LaPdPtIn (space group P-3m1) by DFT-r2SCAN → CIE L* 70, CIELAB a* (+ red, − green) 8, b* coordinate in CIELAB colour space -1, chroma C* 8
Sc<sub>6</sub>As<sub>5</sub>S (space group C2/m) by DFT-r2SCAN → CIE L* 69, CIELAB a* (+ red, − green) -1, b* coordinate in CIELAB colour space 1, chroma C* 1